Computed values

amorphous Si3N4 film surface with NH2 and NH site densities of 4.3 and 4.3 nm⁻², respectively, reaction Ru(tmm)(CO)3 → Ru(tmm)(CO)2* + CO (Ru(tmm)(CO)3 = tricarbonyl(trimethylenemethane)ruthenium) at a full inhibitor layer of 1,2-ethanedithiol (bound by ethanedithiol + NH2* → C2H5S2* + NH3; 3.4 per nm²), less one molecule per cell,, A = 1.16 nm² per cell by r2SCAN+rVV10 (remark: an unconfirmed saddle; one patch of a glass that a learned potential made; the reference layer relaxed to a lower form; the slab has a lower form) -> transition-state Bader charge of the reacting N atom -1.58 e, transition-state Bader charge of the reacting Ru atom 0.83 e, transition-state Bader charge of the reacting C atom 1.10 e
clean (100) surface of TiN, reaction Mo(cht)(CO)3 → C10H7MoO3* + H* (by C-H scission, on the surface's metal atoms; Mo(cht)(CO)3 = tricarbonyl(cycloheptatriene)molybdenum) at a full inhibitor layer of acetylacetone (enol) (bound by Hacac → C5H7O2* + ½ H2; 3.4 per nm²), less one molecule per cell,, A = 1.78 nm² per cell by rev-vdW-DF2//r2SCAN+rVV10 (remark: not checked against measurements; an unconfirmed saddle) -> transition-state energy referenced to the reactants at infinite separation 1.86 eV, activation barrier from the adsorbed state 2.10 eV, ΔETS, inhibited minus uninhibited surface, each at its best site 2.02 eV
pristine amorphous HfO2, tetrakis(tert-butoxo)hafnium adsorbed, cell footprint 1.19 nm², gas pressure set to 10 Pa by transition-state theory on rev-vdW-DF2//r2SCAN+rVV10 (remark: this method missed its lab check on desorption; crowded by its periodic images; one patch of a glass that a learned potential made) -> lg θeq for molecular adsorption at 250 °C, with no reactions considered 0.0
methylated amorphous SiO2 (a model of SiOCH), with 2.8 Si-CH3 and 1.4 OH per nm², reaction OH* + PhPO3H2 → C6H6O3P* + H2O (PhPO3H2 = phenylphosphonic acid), 1.45 nm² cell by r2SCAN+rVV10 (remark: this method missed its lab check on barriers; a higher saddle may lie on the way; one patch of a glass that a learned potential made; the slab may have a lower form) -> activation barrier from the adsorbed state 0.95 eV, transition-state energy referenced to the reactants at infinite separation -0.48 eV
amorphous Al2O3 surface bearing 7.2 OH groups per nm², reaction O-H* + MoCl5 → O-MoCl4* + HCl at a full inhibitor layer of phenylphosphonic acid (bound by PhPO3H2 + OH* → PC6H6O3* + H2O; 3.6 per nm²), less one molecule per cell,, A = 1.11 nm² per cell by r2SCAN+rVV10 (remark: one patch of a glass that a learned potential made; the slab has a lower form) -> transition-state Bader charge of the reacting H atom 0.56 e, transition-state Bader charge of the reacting Mo atom 2.22 e, transition-state Bader charge of the reacting Cl atom -0.54 e
bare Ru(0001) slab, reaction MoO2(acac)2 → MoO2(acac)* + acac* (MoO2(acac)2 = bis(acetylacetonato)dioxomolybdenum), A = 1.57 nm² per cell by rev-vdW-DF2//r2SCAN+rVV10 (remark: not checked against measurements) -> energy change of reaction from isolated reactants to adsorbed products -3.54 eV
bare Cu(111) slab, reaction [C6H6N]* + TiBr4 → Br* + [C6H6N]TiBr3 at a full inhibitor layer of aniline (bound by aniline → C6H6N* + ½ H2; 5.4 per nm²), less one molecule per cell,, A = 1.48 nm² per cell by r2SCAN+rVV10 (remark: not checked against measurements) -> ΔEr for non-interacting reactants going to non-interacting products -0.71 eV
bare W(110) slab, tetrakis(dimethylamido)hafnium adsorbed on a full inhibitor layer of pinacolborane (bound by HBpin → BC6H12O2* + ½ H2; 2.7 per nm²), less one molecule per cell,, A = 1.48 nm² per cell by transition-state theory on rev-vdW-DF2//r2SCAN+rVV10 (remark: not checked against measurements; with estimated vibrations) -> Arrhenius activation energy for molecular desorption (250 °C) 0.88 eV, log10(k_des/s⁻¹) for molecular desorption at 150 °C 8.5, log10(k_des/s⁻¹) for molecular desorption at 250 °C 10.6, log10(k_des/s⁻¹) for molecular desorption at 350 °C 11.9
w-CoO(0001) with a bridging OH density of 5.7 × 10¹⁴ cm⁻² (Co native oxide model), reaction [C2H5O]* + Hf(NMe2)4 → NMe2* + [C2H5O]Hf(NMe2)3 (Hf(NMe2)4 = tetrakis(dimethylamido)hafnium) at a full inhibitor layer of ethanol (bound by EtOH + OH* → C2H5O* + H2O; 5.7 per nm²), cell footprint 1.40 nm², gas pressure set to 10 Pa by transition-state theory on r2SCAN+rVV10 (remark: not checked against measurements; an unconfirmed saddle; other bonds change too; with estimated vibrations) -> decadic logarithm of the reverse reaction rate constant, k in s⁻¹, at 250 °C -1.8
amorphous MoO3 with 4.1 OH per nm² (a model of molybdenum's native oxide), carrying the product of O-H* + Mo(NMe2)4 → O-Mo(NMe2)3* + HNMe2, H2 adsorbed, 1.46 nm² cell, gas at 10 Pa by transition-state theory on r2SCAN+rVV10 (remark: not checked against measurements; includes a rearrangement of the surface; its electronic state is in doubt; one patch of a glass that a learned potential made; the precursor's own reaction is doubtful) -> lg θeq for molecular adsorption at 250 °C, with no reactions considered -10.5
bare TaN(100), cubic phase, distorted, inhibitor layer of ethanol (bound by EtOH → C2H5O* + ½ H2), A = 1.54 nm², θ = 0.6 molecules nm⁻² by r2SCAN+rVV10 (remark: its electronic state is in doubt) -> vdW surface coverage fraction 0.12, D_max of the openings in the layer 12.3 Å, mean molecular height above the surface, measured to the topmost atom 3.5 Å
bare Co(0001) slab, reaction CoCp2 → Co(C5H5)* + C5H5* (CoCp2 = bis(cyclopentadienyl)cobalt) at a full inhibitor layer of butanethiol (bound by BuSH → C4H9S* + ½ H2; 6.1 per nm²), less one molecule per cell,, A = 1.47 nm² per cell by rev-vdW-DF2//r2SCAN+rVV10 (remark: not checked against measurements; a surface atom is drawn up, over an unknown barrier; from a constrained structure, not a true saddle; the inhibitors move aside, over an unknown barrier) -> transition-state energy referenced to the reactants at infinite separation 4.15 eV, ΔETS, inhibited minus uninhibited surface, each at its best site 5.01 eV
Si0.5Ge0.5(100) carrying OH on the Si and H on the Ge of each dimer, alternately on either side of the row, MoO2Cl2 adsorbed on a full inhibitor layer of (dimethylamino)trimethylsilane (bound by SiMe3(NMe2) + H* → SiC3H9* + C2H7N; 3.3 per nm²), cell footprint 1.22 nm², gas pressure set to 10 Pa by transition-state theory on rev-vdW-DF2//r2SCAN+rVV10 (remark: not checked against measurements; one random arrangement of the alloy; with estimated vibrations) -> lg θeq for molecular adsorption at 400 °C, with no reactions considered -10.6
bare Mo(110) slab, reaction Ru(cymene)(chd) → C16H21Ru* + H* (by C-H scission; Ru(cymene)(chd) = (1,3-cyclohexadiene)(p-cymene)ruthenium), cell footprint 1.12 nm², gas pressure set to 10 Pa by transition-state theory on rev-vdW-DF2//r2SCAN+rVV10 (remark: this method missed its lab check on sticking probabilities; crowded by its periodic images; the adsorbed molecule has a nearly broken bond) -> Arrhenius parameter Ea for the rate constant from the adsorbed state at 250 °C 1.53 eV, log10 of the rate constant from the adsorbed state in s⁻¹ at 250 °C -2.0